Calculated properties

reaction WO2Cl2(g) + 8/3 BH3(g) → W(s) + 2/3 BCl3(g) + 2 BH2OH(g) + H2(g) by optB88-vdW//rev-vdW-DF2 (remark: this method missed its lab check, putting depositions too far uphill) -> ΔE_elec of reaction -3.36 eV, thermodynamic driving force as ΔG of reaction at 200 °C, each gas at 1 bar -3.03 eV, thermodynamic driving force as ΔG of reaction at 300 °C, each gas at 1 bar -3.00 eV, thermodynamic driving force as ΔG of reaction at 400 °C, each gas at 1 bar -2.97 eV
HfZrO4 (space group Pc), La on Zr's site next to W on Hf's site, polar orthorhombic phase, Hf and Zr in alternate (001) planes, charge -1, spin 1, about C1 symmetry, nucleus: O with 1 W at 2.06 Å, 1 Hf at 2.15 Å and 1 Zr at 2.17 Å, 2.06 Å from the atom with the most spin by HSE -> smallest-magnitude principal value of the ¹⁷O hyperfine tensor 1.10 MHz, ¹⁷O principal hyperfine coupling constant (middle by magnitude) -1.25 MHz, largest-magnitude principal value of the ¹⁷O hyperfine tensor 6.76 MHz, core-polarization contribution to the ¹⁷O isotropic hyperfine coupling constant 1.57 MHz
the third transition state in the aqueous cleavage of the Si-O bond of Si(OH)3-OSi(OH)3 (a cluster model of SiO2) by HF, 1 further explicit water, etchant at 1 mol/L, associative path; at this point: 2 H transfers by B3LYP-D4/C-PCM -> silicon–oxygen separation along the bond to the leaving group 1.765 Å, magnitude of the imaginary frequency ν‡ 139 cm-1
GaN, V_Ga–Ge_Ga center, net spin 2 μB at charge 0 and 1 μB at charge -1 by HSE (remark: such energies were too low in their lab check) -> photon energy of vertical emission on electron capture at charge 0, if radiative 1.15 eV, vertical excitation energy from the defect level to the CBM, initial charge state -1 2.26 eV, photon energy of vertical emission on hole capture at charge -1, if radiative 0.95 eV, vertical hole photoionization energy of the defect in charge state 0 2.06 eV
Ag (space group Fm-3m, cubic), in shear on (111) along [-1-12], other stresses relaxed by r²SCAN (remark: past the first instability in r2SCAN) -> length of the most stretched Ag–Ag bond at 14% shear strain 3.042 Å, length of the most stretched Ag–Ag bond at 17.5% shear strain 3.095 Å, length of the most stretched Ag–Ag bond at 21% shear strain 3.151 Å, length of the most stretched Ag–Ag bond at 24.5% shear strain 3.211 Å, length of the most stretched Ag–Ag bond at 28% shear strain 3.271 Å, length of the most stretched Ag–Ag bond at 31.5% shear strain 3.333 Å
Mo(PF3) adsorbed on Mo/Si-terminated tetragonal MoSi2(110) by RPBE//rev-vdW-DF2 (remark: the same calculation in rev-vdW-DF2 missed its lab check; a ligand is bound by another atom than usual) -> energy of formation from Mo(s), HF(g), PH3(g) and H2(g) -0.35 eV
the aqueous equilibrium [TaO(H3SiO4)(OH)3(H2O)]⁻ + H4SiO4 ⇌ [Ta(H3SiO4)2(OH)4]⁻ + H2O, ligand, in any protonation state: silicate by PBE0-D3(BJ)/SMD//B3LYP-D4 with 12 explicit outer waters (remark: not checked against measurements, and ωB97M-V/SMD's mean absolute error on binding constants is 2.5 log units) -> log K at 25 °C 5.0
h-BN (space group P63/mmc), Al on B's site next to O on N's site, at the measured lattice, charge -1, atom: Al with 2 N at 1.82 Å, 1 O at 1.91 Å and 1 B at 2.16 Å, part of the defect by r2SCAN ΔSCF (remark: such values missed their lab check, which had only other elements) -> Al 2p XPS chemical shift vs. Al on the B site (q = 0) -1.43 eV, initial-state term of ΔE_B(Al 2p) (reference: Al on the B site, defect charge 0) -1.15 eV, core-hole screening contribution to the Al 2p binding-energy shift with respect to substitutional Al_B with charge 0 -0.28 eV
gaseous ZrCl3(hfac), name: trichloro(hexafluoroacetylacetonato)zirconium by G0W0@ωB97X-D3(BJ)//ωB97X-D3(BJ) (remark: not checked against measurements) -> ionization energy of occupied level 1, counted from the highest, degenerate levels grouped 11.0 eV, ionization energy of occupied level 2, counted from the highest, degenerate levels grouped 11.6 eV, ionization energy of occupied level 3, counted from the highest, degenerate levels grouped 11.9 eV, ionization energy of occupied level 4, counted from the highest, degenerate levels grouped 12.1 eV, ionization energy of occupied level 5, counted from the highest, degenerate levels grouped 12.3 eV, ionization energy of occupied level 6, counted from the highest, degenerate levels grouped 12.6 eV
glassy SnO2, one H2 molecule, at one cell's lowest site, centred 1.55 Å from the nearest atom of the undisturbed glass, closest contact H to O 2.14 Å, at rest by r2SCAN+rVV10 (remark: a learned potential made the glass; bonds of the glass change; for the intact gas, which may also react with the glass) -> overall charge on the molecule by Bader partitioning 0.00 e, guest molecule bond length 0.762 Å, max. atomic displ. (host atoms) 0.90 Å, strain energy of the glass network 0.13 eV, strain energy still stored in the matrix after removal of the gas species 0.04 eV
reaction Al(CH3)2(Cp)* → Al(CH3)2* + (Cp)* on Al-terminated RuAl(100) by harmonic transition-state theory on rev-vdW-DF2 (remark: this method missed its lab check on barriers; an adsorbate's ring lies on the surface, and has nearly left its metal) -> decadic logarithm of the forward rate coefficient in s⁻¹ at 200 °C 11.6, decadic logarithm of the forward rate coefficient in s⁻¹ at 300 °C 11.9, decadic logarithm of the forward rate coefficient in s⁻¹ at 400 °C 12.2
Si on Mo's site in a stack of monoclinic HfO2(010) between Mo(110) electrodes, in the electrode's outer plane at interface 1, at a site bonded to 10 Mo + 1 O, 9.4×10¹³ per cm² by HSE (remark: one site in one model; a hybrid's energy for a metal is a doubtful reference; not checked against measurements) -> formation energy at the electrode's Fermi level (against Si and bcc Mo) -0.52 eV
Ru(acac)2(CO)2 adsorbed on Ru(0001) precovered with 1.9 acac per nm², 1.59 nm² cell, acac: acetylacetonate by rev-vdW-DF2 (remark: a rough estimate, and no saddle) -> E_pen through the adlayer (relative to the gas phase) 0.32 eV
hydroxylated cubic bixbyite In2O3(111) (3.4 bridging OH/nm²), Mg atom (in C5H5Mg; bonded to 5 C, and to 2 O of the surface) of the adsorbed product of the step O-H* + MgCp2 → O-Mg(C5H5)* + CpH, coverage 0.56 per nm² by HSE06 ΔSCF on r2SCAN+rVV10 geometries (remark: not checked against measurements; the product may have lower forms) -> core-level shift ΔE_B of Mg 2p3/2 referenced to Mg bonded to 10 C in isolated Cp2Mg molecules -1.98 eV
α-cristobalite SiO2(101) with 4.9 single silanols per nm², band of the Hf-N stretch of N bonded to two C and Hf (mixed with the rock of CH3 bonded to N; symmetric N-C stretch of CH3 bonded to N; the higher in wavenumber of 2 such; one mode per cell) at the reacting site before the step O-Hf(C5H5)(NMe2)2* → O-HfH(C5H5)(NMe2)* + MeN=CH2 (earlier: HfCp(NMe2)3 binds at O-H and loses NMe2 as HNMe2), 1.6 nm² cell by r2SCAN+rVV10 (remark: such values missed their lab check in r2SCAN+rVV10) -> vibrational frequency in the harmonic approximation 546 cm-1, harmonic vibrational frequency upon H-to-D isotopic substitution 484 cm-1
Mo (space group Im-3m, cubic), Ti_Mo-B_i pair, 108-site supercell, 3.50 Å apart, sharing 2 host neighbours, B beside 6 Mo by r²SCAN -> nearest B–Mo separation 1.98 Å
MgO, Li_Mg–B_Mg center, charge -1, spin 1/2, about Cs symmetry, nucleus: O with 5 Mg at 1.96 to 2.05 Å, 2.75 Å from the atom with the most spin by r2SCAN on HSE06 geometries (remark: in a test radical the isotropic part was over 25% off the all-electron value) -> ¹⁷O isotropic hyperfine coupling constant -47.3 MHz, ¹⁷O anisotropic HFCC A_aniso (A∥ = A_iso + 2A_aniso) -4.95 MHz
Ruddlesden-Popper Sr4Ti3O10 with 1 K for Sr and 1 Ta for Ti in 2 formula units, lowest arrangement found, stress-free, space group C2, the ideal Ruddlesden-Popper cell's axes a ≤ b by PBEsol on r2SCAN+rVV10 geometries (remark: not checked against measurements) -> mean Sr Born charge Z* parallel to a 2.46 e, average Born effective charge of Sr along the b axis 2.47 e, mean Born effective charge Z*_cc of Sr 2.66 e, mean K Born charge Z* parallel to a 1.10 e, average Born effective charge of K along the b axis 1.11 e, mean Born effective charge Z*_cc of K 1.42 e
reaction Si3H8* → SiH3SiH2* + SiH3* on Si-terminated CoSi2(111) precovered with 1.8 PF3 per nm², 1.12 nm² cell by harmonic transition-state theory on r2SCAN+rVV10//rev-vdW-DF2 (remark: the same calculation in rev-vdW-DF2 missed its lab check on clean surfaces' barriers; an adsorbed state may be short-lived) -> log10 k_b (s⁻¹ per site, unit coverages) at 300 °C -9.6
monoclinic HfO2 (space group P21/c, monoclinic), S_O–S_O center, charge 0, on the O site with 3 Hf at 2.04 to 2.14 Å by r²SCAN (remark: such values missed their lab check) -> initial-state O 1s core-level shift ΔE_B with respect to the perfect crystal for the atom at 2.4 Å from the defect centre -0.14 eV, initial-state O 1s core-level shift ΔE_B with respect to the perfect crystal for the atom at 2.6 Å from the defect centre -0.03 eV, initial-state O 1s core-level shift ΔE_B with respect to the perfect crystal for the atom at 3.0 Å from the defect centre 0.19 eV, initial-state O 1s core-level shift ΔE_B with respect to the perfect crystal for the atom at 3.4 Å from the defect centre 0.10 eV, initial-state O 1s core-level shift ΔE_B with respect to the perfect crystal for the atom at 3.7 Å from the defect centre 0.28 eV, oxygen 1s initial-state chemical shift in binding energy, referenced to the perfect lattice and averaged over the 2 atoms in the lower-valued of 2 distinct sets lying 3.8 Å from the centre of the defect -0.16 eV
pristine Ir(111), C atom (in a molecule with no bond to the surface; bonded to 3 H and C; one of 4 alike) of intact adsorbed SiH3(NiPr2), coverage 0.98 per nm² by RPBE ΔSCF on r2SCAN+rVV10 geometries (remark: its lab check passed, but had no case like this; at best metastable, as a reacted form is lower) -> C 1s binding energy (referenced to the Fermi level, calibrated to one measured line) 283.58 eV
Pt (space group Fm-3m, cubic), bound vacancy–iodine pair by r2SCAN+rVV10 on rescaled r2SCAN geometries (remark: not checked against measurements; run without spin, though r2SCAN would give the crystal moments; the small cell strains the interstitial, raising its energy) -> common logarithm of the vacancy content per matrix atom that puts half of the I in I–vacancy complexes at 100 °C -79.8, common logarithm of the vacancy content per matrix atom that puts half of the I in I–vacancy complexes at 400 °C -44.4, common logarithm of the vacancy content per matrix atom that puts half of the I in I–vacancy complexes at 800 °C -28.0
amorphous In-Ga oxide (In:Ga = 1:5), O atom (neighbours Ga at 1.80 Å (which has 4 O), Ga at 1.90 Å (5 O), In at 2.18 Å (6 O)), defect-free, quenched sample 4, 1 eV broadening, energy scale calibrated to ZnO's measured peak by r2SCAN with half a core hole (remark: such values missed their lab check; a learned potential made the glass) -> oxygen K-edge XAS onset (0.25 Mb cross-section threshold) 532.97 eV, center of mass of the O K-edge XAS spectrum between 528 and 548 eV 539.07 eV, O K-edge XAS peak position (1st of 2 peaks) 535.5 eV, position of the 2nd of 2 oxygen K-edge absorption peaks 542.0 eV
a-Al2O3 (7.2 OH/nm²), Si atom (in a molecule with no bond to the surface; bonded to 3 H and N) of intact adsorbed SiH3(NiPr2), coverage 0.90 per nm² by PBEsol ΔSCF on r2SCAN+rVV10 geometries (remark: its lab check passed, but had no case like this; one small patch, and a learned potential made the glass; the surface is metastable, as it has a lower form) -> Si 2p3/2 BE (vs. E_vac of the adsorbate-free surface, one-point calibration to experiment) 106.07 eV